aqueous [Fe(C4H5NO4)(H2O)3]⁺, distorted octahedral, sextet, ligand bound by 1 amine N and 2 carboxyl O; ligand, in any protonation state: iminodiacetate; B3LYP-D4/C-PCM with no outer waters; bond length r(O-H) at the H bearing the most positive charge 0.973 Å; zero-point energy 461.0 kJ/mol; ligancy of Fe 6
CH₃-precovered Mo(321) (7.2 CH₃ per nm²) with adsorbed MoO₂Br₂, 1.11 nm² cell; optB88-vdW//rev-vdW-DF2 (remark: the same calculation in rev-vdW-DF2 missed its lab check on clean surfaces; the layer rearranges into a higher form than its reference, and a lower one may exist; the search may have missed a lower arrangement of the layer); energy of adsorption (negative = exothermic) -3.49 eV
germanium, (N_Ge + N_Ge) complex, at the measured lattice, charge 0, D3d symmetry, local vibrational mode: the highest of 3, shared by the defect's N and N, 2-fold degenerate; r2SCAN (remark: a nearby empty level may soften the modes too much; the cell may be too small); ¹⁴N → ¹⁵N isotope shift of the harmonic frequency with both defect N atoms substituted -17.5 cm^-1
an O vacancy with added F near the interface of amorphous Al2O3 on monolayer WSe2, 1.7 Å into the amorphous Al2O3 from interface 1; HSE06+D3(BJ) (remark: one site in one model; shallow levels aren't counted; includes a wider rearrangement of the stack); stable charge state with the Fermi level at the VBM of monolayer WSe₂ 1 e; energetically most favourable defect charge with the Fermi level at the CB edge of a single WSe₂ layer -1 e
product complex of the gas-phase abstraction Al(CH3CH(CH3)O)(CH3)2 + O → Al(CH3CH(CH3)O)(CH2)(CH3) + OH, triplet; PBE0-D3(BJ)//ωB97X-D3(BJ) (remark: not checked against measurements); enthalpy change from the free reactants at 298 K -225.1 kJ/mol
GaAs (F-43m), ordered alloy with Si on 1 of 8 As sites, neutral Ga8As7Si cell of symmetry F-43m, in shear on (111) along [11-2], other stresses relaxed; r2SCAN; volumetric strain at a shear strain of 21% -0.9 %; volumetric strain at a shear strain of 24.5% -1.3 %; volumetric strain at a shear strain of 28% -1.7 %; volumetric strain at a shear strain of 31.5% -2.2 %; volumetric strain at a shear strain of 35% -2.9 %; volumetric strain at a shear strain of 38.5% -3.6 %
gallium(III) nitride, (Fe_Ga + Li_Ga) complex, charge -2, Cs symmetry, local vibrational mode: the 3rd highest of 9, mainly a stretch of N-Li, in a phonon gap; HSE06 at r²SCAN's lattice (remark: its lab check passed, but had no case like this); wave number within the harmonic approximation 503 cm^-1
iridium (Fm3̄m), sulfur atoms randomly occupying iridium lattice sites, 5.8 per 100 lattice sites; PBEsol (remark: not fully relaxed); crystallographic density D_x 21.4 g/cm3; relative volume difference from the pristine crystal with the same number of sites (uncertain by 0.5 percentage points or more) 0.8 %
polar orthorhombic (Pca21) ZrO2 with V on 3.12% of the cation sites and N on 1.56% of the anion sites, stress-free, one quasi-random Zr31VO63N cell; HSE06 (remark: not checked against measurements); unit-cell edge length a 5.280 Å; unit-cell parameter b 5.049 Å; c lattice parameter 5.079 Å
amorphous In-Ga-Zn-O (In:Ga:Zn = 10:1:1), O atom (bonded to 2 In and 1 Ga at 1.85 to 2.13 Å), defect-free, quenched sample 6; r²SCAN with semicore states (remark: such values missed their lab check; a learned potential made the glass); ¹⁷O NMR quadrupolar coupling parameter C_Q 4.79 MHz
P substituting for Mo at the coincidence interface of tetragonal MoSi₂(110) with bilayer graphene, one solute atom per 0.71 nm², matched at 4:13 surface cells, rotated by 13.9°, graphene strained by 2.1% and 1.8%; RPBE+D4 (remark: the same calculation in r2SCAN missed its lab check; an idealized interface, with no sites tried inside the graphene); change in Griffith work of interfacial separation per solute atom (Rice-Wang, negative if embrittling), solute on the MoSi₂ fracture surface -0.27 eV
Rh(111) (clean surface), O atom (bonded to C and Ti) of intact adsorbed Ti(OMe)4, coverage 1.01 per nm²; r²SCAN+rVV10; O–C bond length 1.41 Å; O–Ti bond length 1.81 Å; z coordinate relative to the highest non-hydrogen atom of the slab without adsorbate 3.5 Å
reaction HCl* → Cl* + H* on Si-terminated IrSi(011) (axes b < a < c) precovered with 5.1 OH per nm², 1.57 nm² cell; rev-vdW-DF2 (remark: this method missed its lab check on clean surfaces' barriers; any barrier to entering the layer is left out); E_a,app (from the gas-phase reactant) -0.30 eV
a-In-Zn-O (cation ratio In:Zn = 5:1), mean spectrum of 56 random O atoms, defect-free, 1 eV broadening, energy scale calibrated to ZnO's measured peak; r²SCAN with half a core hole (remark: not checked against measurements; a learned potential made the glass); σ_peak (O K-edge absorption, 1st of 2 peaks) 1.03 Mb; O K-edge absorption cross section at the 2nd of 2 peaks 0.83 Mb
Cl-terminated Si₀.₅Ge₀.₅(100)-(2×1) (one Cl per dimer atom), O atom (bonded to Si and Ge of the surface) of reacted RuO4 (split into O2Ru (on Ge and Si), O (on Ge and Si) and O (on Si)), coverage 0.82 per nm²; r²SCAN ΔSCF on r²SCAN+rVV10 geometries (remark: not checked against measurements; one random arrangement of the alloy; other products may be lower); E_B(O 1s) − E_B(O 1s, O bonded to Ru in RuO₄ gas) -2.74 eV; initial-state term of ΔE_B(O 1s) relative to O attached to Ru in RuO₄ gas -1.25 eV; screening contribution to the O 1s binding energy shift with respect to O bound to Ru in gaseous RuO₄ -1.49 eV
silicon carbodiimide nitride (Aea2), point defect Ga_C; r2SCAN; Q_Bader(Ga), q = -1 1.42 e; Q_Bader(Ga), q = -3 1.42 e
aluminum arsenide, (Vac_Al + Hᵢ) complex, charge -2, atom: As with 1 H at 1.51 Å and 3 Al at 2.46 Å, 1.5 Å from the defect; PBEsol ΔSCF on r²SCAN geometries (remark: such values missed their lab check; one k-point can split like atoms by about 0.3 eV); As 3d core-electron binding energy shift (ΔCEBE) relative to the pristine lattice -0.21 eV
polar orthorhombic (Pca21) Hf0.5Zr0.5O2 with Mg on 6.25% of the cation sites and compensating vacancies on 3.12% of the O sites, clamped to the polar phase's (111) plane at +2% biaxial strain, in its own lowest orientation, one quasi-random Hf15Zr15Mg2O62 cell; r²SCAN+rVV10; ECN of O 3.4; d_mean(O), bond length 2.139 Å
Al at an W site in a-W₆₄B₂₀N₁₆, mean over sites; r2SCAN (remark: not checked against measurements; a learned potential made the glass; other atoms move most in some hops; only 2 sites gave a value; sites were chosen for an easy hop of the host's atom); activation energy of the vacancy hop relative to that of W itself (difference in barriers minus vacancy binding) -0.91 eV
Ga vacancy with 2 added H near the amorphous Al₂O₃/amorphous InGaZnO₄ interface, 2.2 Å into the amorphous InGaZnO4 from interface 1; HISS (remark: one site in one model; includes a wider rearrangement of the stack; the passivant doesn't stay bonded at the defect; an unsure charge correction; not checked against measurements); E_b relative to 2 free H atoms (positive if bound), E_F at the VBM of a-InGaZnO₄ 12.65 eV
aluminum nitride, (Zr_Al + Nᵢ) complex, charge -1, spin 1/2, about C1 symmetry, nucleus: Zr with 5 N at 2.04 to 2.13 Å, part of the defect, 2.04 Å from the atom with the most spin; r²SCAN on HSE06 geometries (remark: this charge is never the stable one; the isotropic part lacks core polarization; in a test radical the isotropic part was over 25% off the all-electron value); Zr-91 spin-dipolar hyperfine constant A_dip (A∥ = A_iso + 2A_dip) 1.34 MHz
α-SiO₂(0001) (quartz) bearing 9.7 geminal Si-OH groups per nm², ordered monolayer of the aminosilane C10H16F9NSi (O-H* + R-SiMe2(NMe2) → O-SiMe2R* + HNMe2, R = 1H,1H,2H,2H-perfluorohexyl); optB88-vdW on rev-vdW-DF2 geometries (remark: this kind of calculation missed its lab check); grafting density giving the lowest per-molecule energy (of 1.95, 2.44 and 3.25) 1.95 molecules/nm²
silicon, point defect Mn_Si, charge +1, 2 unpaired electrons, no free-carrier scattering; PBEsol (partly with r²SCAN force constants) + T-matrix and Boltzmann transport (remark: the same calculation in r2SCAN missed its lab check on dopants that give free carriers; leaves out scattering by the defect's spin or reorientation; rough, as it's largely extrapolated to long waves; from a small supercell, whose images affect the defect strongly; sensitive to a small gap between the defect's levels); κ_L at 300 K with 1 × 10²¹ defects/cm³ 25.2 W m-1 K-1
cubic Y2O3 (Ia-3), vacancy of Y, on the Y site with 6 O neighbours at a mean 2.28 Å, net spin 1 μB at charge -2 and 0 μB at charge -3; HISS (remark: one charge is never the lowest (negative U); this method missed its lab check); (-2/-3) level relative to the valence band maximum 2.22 eV; (-2/-3) level's depth below the conduction band minimum 4.20 eV